First-principles data

## Cl(ads) on bare Cu(110), atomic adsorption, coverage of 0.93 × 10¹⁴ cm⁻²
vdW-DF2 results
min. d(Cl–Cu), adsorbate Cl to surface Cu: 2.34 Å